First-principles data

bare W(110) versus amorphous Si3N4 with surface densities of 4.3 nm⁻² NH2 and 4.3 nm⁻² NH, initial uptake of tetrakis(dimethylamido)molybdenum after the inhibitor acetic acid (100 Pa; a full layer wherever it stays), precursor at 10 Pa | transition-state theory on optB88-vdW//r2SCAN+rVV10 (no better than guessing on published processes) (remark: r2SCAN+rVV10 missed its lab check on sticking probabilities; first steps on ideal surfaces, not a film's selectivity; one patch of a glass that a learned potential made; the reference surface relaxed to a lower form; the slab has a lower form; this approach missed its lab check on selectivity; uptake on Si3N4 may be too low; uptake on W(110) is rough) | log10 of the uptake rate on W(110) over that on Si3N4 (150 °C): -41.6 | log10 of the uptake rate on W(110) over that on Si3N4 (250 °C): -34.3 | log10 of the uptake rate on W(110) over that on Si3N4 (350 °C): -29.3